Computed values

Task: estimate the r²SCAN result for NiNa2S2 (Ibam, orthorhombic).
Answer: net magnetic moment μ 0.00 μ_B/atom

Task: estimate the r²SCAN+U result for NbCoLi3O5 (P1, triclinic).
Answer: net magnetic moment μ 0.00 μ_B/atom

Q: What does HSE give for TiLi2S3 (C2/m, monoclinic)?
A: The net magnetic moment μ is 0.00 μ_B/atom.

Task: estimate the r²SCAN result for Au6In2Ga (P-62m).
Answer: net magnetic moment μ 0.00 μ_B/atom

Task: estimate the r²SCAN+U result for CrRbF3 (Cmcm, orthorhombic).
Answer: net magnetic moment μ 0.00 μ_B/atom

Q: What does r²SCAN+U give for VCdLiF6 (P-31c, trigonal) (remark: the magnetic order is undecided)?
A: The net magnetic moment μ is 0.22 μ_B/atom.

Task: estimate the GGA-PBEsol result for BaGa2GeSe6 (BGGSe) (P1, triclinic).
Answer: net magnetic moment μ 0.00 μ_B/atom

Task: estimate the GGA-PBE result for SnP2S6 (R3, rhombohedral).
Answer: net magnetic moment μ 0.00 μ_B/atom

Task: estimate the r²SCAN+U+rVV10 result for Fe2LiCl5 (I41/amd, tetragonal).
Answer: net magnetic moment μ 0.00 μ_B/atom

Q: What does GGA-PBEsol give for Zr3P (Pnma, orthorhombic)?
A: The net magnetic moment μ is 0.00 μ_B/atom.

Task: estimate the r²SCAN result for Co5FeGe6 (Cmmm, orthorhombic).
Answer: net magnetic moment μ 0.29 μ_B/atom

Q: What does r²SCAN+U give for AuNiLi2O4 (I4/mmm, tetragonal)?
A: The net magnetic moment μ is 0.00 μ_B/atom.

Task: estimate the r²SCAN+U+rVV10 result for ReVBr6 (R3, rhombohedral).
Answer: net magnetic moment μ 0.00 μ_B/atom

Task: estimate the r²SCAN+rVV10 result for Bi2GaK2Rb (Ibam, orthorhombic).
Answer: net magnetic moment μ 0.00 μ_B/atom

Task: estimate the r²SCAN+D4 result for FeOCl-type zirconium nitride iodide.
Answer: net magnetic moment μ 0.00 μ_B/atom

Task: estimate the r²SCAN+U+rVV10 result for ScMnO3 (P-1, triclinic).
Answer: net magnetic moment μ 0.00 μ_B/atom

Task: estimate the r²SCAN result for RuNaO3 (Im-3, cubic).
Answer: net magnetic moment μ 0.00 μ_B/atom

Task: estimate the GGA-PBE result for Bi2AgLi5 (P-4m2, tetragonal).
Answer: net magnetic moment μ 0.00 μ_B/atom

Q: What does r²SCAN+rVV10 give for MnVSb2 (P-3m1, trigonal)?
A: The net magnetic moment μ is 0.20 μ_B/atom.

Q: What does r²SCAN+rVV10 give for Hf3Te2S2Br4 (P2/m, monoclinic)?
A: The net magnetic moment μ is 0.00 μ_B/atom.

Task: estimate the r²SCAN+rVV10 result for In2MgPo4 (R-3m, rhombohedral).
Answer: net magnetic moment μ 0.00 μ_B/atom

Q: What does r²SCAN give for FeCoNa2O4 (P2/m, monoclinic)?
A: The net magnetic moment μ is 0.00 μ_B/atom.

Q: What does r²SCAN give for Fe2CoB (Pnma)?
A: The net magnetic moment μ is 1.57 μ_B/atom.

Task: estimate the r²SCAN+U result for CrRb2O3 (Pbcn, orthorhombic) (remark: the magnetic order is undecided).
Answer: net magnetic moment μ 0.33 μ_B/atom

Task: estimate the GGA-PBE result for Os2AcP2 (I4/mmm, tetragonal).
Answer: net magnetic moment μ 0.00 μ_B/atom

Task: estimate the GGA-PBE result for Rh3Te4 (C2/m, monoclinic).
Answer: net magnetic moment μ 0.00 μ_B/atom

Q: What does r²SCAN+U give for WCoCdHgO6 (P1, triclinic)?
A: The net magnetic moment μ is 0.00 μ_B/atom.

Task: estimate the r²SCAN+rVV10 result for Ge2AsTe (R-3m, rhombohedral).
Answer: net magnetic moment μ 0.00 μ_B/atom

Task: estimate the r²SCAN result for NiCoP (Pnma, orthorhombic).
Answer: net magnetic moment μ 0.00 μ_B/atom

In experiments on Mn3O4 (body-centred tetragonal, I41/amd), the saturation moment per atom is 0.264 μB (0 K).
Task: estimate the r²SCAN+U result for Mn3O4 (manganese(II,III) oxide) (Cmcm, orthorhombic).
Answer: net magnetic moment μ 0.00 μ_B/atom

Q: What does HSE give for HgBi2O6 (P-31m, trigonal)?
A: The net magnetic moment μ is 0.00 μ_B/atom.

Q: What does r²SCAN+U+rVV10 give for WCoCl5 (C2221, orthorhombic)?
A: The net magnetic moment μ is 0.00 μ_B/atom.